Computed values

one Sr atom on free-standing graphene with a six-atom hole (one ring) whose 6 rim atoms are replaced by N, where it lands / r²SCAN+rVV10 (remark: this method missed its lab check) / distance from the sheet's mid-plane 0.00 Å
lone K atom on a substrate-free pristine 1T-HfSe₂ single layer, at the transition state for passing through / r²SCAN+rVV10 / distance from the sheet's mid-plane 0.65 Å / net atomic charge of K from Bader analysis 0.71 e / minimum K–Hf distance 2.78 Å / minimum K–Se distance 2.80 Å / energy cost of deforming the sheet 4.24 eV